Computed values

Pbcn HfO2 with 3.12% of the O sites vacant (uncompensated), lattice-matched to the (111) plane of the polar phase at +2% biaxial strain, in its own lowest-energy orientation, Hf32O62 supercell | HSE06 on r2SCAN+rVV10 geometries (remark: not checked against measurements) | total energy difference with respect to the Pca2_1 ferroelectric film: 29.9 meV per formula unit